Simulation summary

HSE03 run on orthorhombic scandium cobalt iridium boride (ScCoIr2B2) in Cccm, +1% biaxial strain in the (010) plane finished: volume per atom = 12.1 Å3/atom
PBEsol run on cubic gallium aluminum nitride (GaAl3N4) in P-43m, +1.5% biaxial strain in the (111) plane, other dimensions held finished: E_strained − E_unstrained = 7.037 meV/atom, mean in-plane stress σ∥ (positive = tensile) = 7.174 GPa
Stillinger-Weber (force field) run on orthorhombic Zn3S2Se in Imm2 finished: volume per atom = 21.0 Å3/atom
r2SCAN+rVV10 run on SnSc4Te7 in P-3m1 finished: E_f = -1.19 eV atom⁻¹